First-principles data

crystal	symmetry	system	method	remark	result
ordered Sn0.2Si0.8C	No. 8	N on the C site (N_{C}) (site 5 of 5), 1/15 substitution	GGA-PBE	-	substitution energy -0.21 eV
zincblende AlP	-	-	revPBE+D3	-	Hill shear modulus 46.85 GPa; Young's modulus E in the Hill approximation 119.2 GPa; single-crystal elastic constant C11 128.1 GPa; single-crystal elastic constant C12 66.89 GPa; single-crystal elastic constant C44 62.35 GPa; VRH Poisson's ratio 0.272
beta′-CuZn	-	(110) surface plane, 10.3-Å-thick slab	GGA-PBEsol	-	mean nearest-neighbour (NN) spacing 2.499 Å; film thickness (nucleus to nucleus) 8.463 Å; shortest nearest-neighbor distance 2.473 Å
ordered Sn0.5Ge0.25Si0.25	No. 156	Ga on the Sn site (Ga_{Sn}) (site 3 of 4), 1/16 substitution	GGA-PBE	-	electronic density of states near the Fermi level (within about 0.4 eV) 0.116 states/eV per atom
O5 P1 Ta1	No. 129	-	WC	-	ΔHf -2.60 eV atom⁻¹
Cu5 Ni1	-	(010)-cut slab, approximately 11 Å thick	WC	-	electronic density of states near the Fermi level (within about 0.2 eV) 0.414 states/eV per atom
Mo1 Se1 Te1	No. 186	freestanding sheet, 2 monolayers	HSE	doubtful	conduction band minimum below the vacuum level 3.33 eV
Pt2 Si1	No. 139	(100) surface plane, 9.8-Å-thick slab	PET-OMAD-S (machine-learned potential)	doubtful	surface energy 1.62 J m-2
6H-SiC	No. 186	neutral Si antisite on the C site (Si_{C}) (site 2 of 3), 48-atom host supercell, C-rich regime	PW91	doubtful: it includes the strain energy of another functional's geometry	energy of formation 5.54 eV
C2 Ge1 Ti3	No. 194	Sn on the Ge site (Sn_{Ge}), x_Sn = 25%	LAK	-	electronic density of states near the Fermi level (within about 0.4 eV) 0.310 states/eV per atom
marcasite-type OsSb2	-	(100) surface plane, 6.0-Å-thick slab	GGA-PBEsol	-	WF 4.57 eV
HfTiN2	P4/nmm	-	GGA-PBE	without LO-TO splitting	highest-frequency Γ mode without LO–TO splitting 612 cm⁻¹
HfWN2	P-6m2	(11-20) surface, 8.9 Å film	GGA-PBEsol	-	WF 3.77 eV
Hf2 N3 Ti1	No. 164	(10-10) surface plane, 8.2-Å-thick slab	GGA-PBE	-	surface energy 2.60 J m-2
TiBiSc2O6	R3	-	r²SCAN	-	largest atomic spin magnetic moment 0.264 μB
ordered Bi2Te1.5S1.5	-	freestanding sheet	GGA-PBEsol	-	ionization energy 5.62 eV